{"formula": "SrVZnF₆", "sg": "P312", "case": "neutral vanadium self-interstitial, 27-atom cell, chemical potentials of the pure elements", "xc": "SOGGA", "remark": "doubtful: it includes the strain energy of another functional's geometry", "energy of formation [eV]": 3.08}
{"formula": "Sr3Zn2Sn4", "sg": "C2/m", "case": "Sb substituting for Sn (3-fold site), 1 in 12", "xc": "DFT-PBEsol", "average DOS within approximately ±0.4 eV of the Fermi level [states/eV per atom]": 0.306}
{"formula": "Pb4CdTe2S3", "sg": "Immm", "xc": "DFT-r2SCAN", "heat of formation [eV/atom]": -0.55}
{"formula": "La₂Ir₃PdAl₄", "sg": "P4̄m2", "case": "neutral antisite Al on the Pd sublattice (Al(Pd)), 40-atom cell, chemical potentials of the pure elements", "xc": "OFR2", "remark": "doubtful: it includes the strain energy of another functional's geometry", "energy of formation [eV]": 1.18}
{"formula": "Sr₃CaS₄", "sg": "P4/mmm", "case": "(110) surface, thickness t = 14.7 Å", "xc": "DFT-PBEsol", "surface energy γ [J m-2]": 0.43}
{"formula": "ScRhNi₄", "sg": "F4̄3m", "case": "neutral antisite Sc on the Rh sublattice (Sc(Rh)), periodic cell with 24 atoms", "xc": "SCAN+rVV10", "average DOS within approximately ±0.4 eV of the Fermi level [states/eV per atom]": 1.034, "spin polarisation of the electronic states near the Fermi level [%]": -34.74, "M_tot per cell [Bohr magnetons]": 6.867, "largest local magnetic moment (spin contribution) [Bohr magnetons]": 0.475}
{"formula": "Pd4Ni2Ge2Si", "sg": "Amm2", "case": "(010) surface, 10.9 Å film", "xc": "DFT-HSE06", "calculated E_g [eV]": 0.00}
{"formula": "Y3Pd8Cu", "sg": "Cm", "case": "neutral Pd vacancy (site 2 of 4), 36-atom cell, from the pure elements", "xc": "r2SCAN+SOC", "remark": "doubtful: it includes the strain energy of another functional's geometry", "energy of formation [eV]": 1.64}
{"formula": "BaSrCu₂O₈", "sg": "P1", "xc": "r2SCANh", "calculated E_g [eV]": 1.93}
{"formula": "Cs3RbCu2As2", "sg": "Pm", "case": "K substituting for Rb, 1 in 4", "xc": "WC", "remark": "doubtful: it includes the strain energy of another functional's geometry", "ΔE_sub [eV]": 0.01}
{"formula": "In₂AlGaSe₄", "sg": "P1", "xc": "DFT-PBEsol", "electron effective mass m* [m_e]": 0.18}
{"formula": "Cr3N2", "sg": "R-3c", "case": "neutral Cr vacancy, 40-atom cell", "xc": "DFT-PBEsol", "remark": "doubtful", "average DOS within approximately ±0.4 eV of the Fermi level [states/eV per atom]": 0.943, "spin polarisation of the electronic states near the Fermi level [%]": 0.72, "M_tot per cell [Bohr magnetons]": 1.564, "largest local magnetic moment (spin contribution) [Bohr magnetons]": 0.682}